hybrid DFT (HSE06) run on cubic Y2O3 (Ia-3, No. 206), Si dopant on an Y site complexed with a Zr dopant on an Y site, charge +1, spin 1/2, on the Y site with 6 O at a mean 2.28 Å and the Y site with 6 O at a mean 2.28 Å, about C1 symmetry, nucleus: O with 1 Zr at 2.14 Å and 3 Y at 2.29 to 2.36 Å, 2.14 Å from the atom with the most spin (remark: this charge is never the stable one) finished: integrated p spin density inside the atomic PAW sphere = 0.008 electrons